Computed values

TiMoH [Cm], uniaxial strain ε = -3% along [001] | DFT-PBEsol | V/N: 11 Å^3/atom
HfTiW₂Mo₂ [Imm2], -2% biaxial strain parallel to (001) | SevenNet-l3i5 (machine-learned potential) | energy difference ΔE with respect to the unstrained lattice: 9.085 meV atom⁻¹ | avg. in-plane stress (+ = tension): -4.113 GPa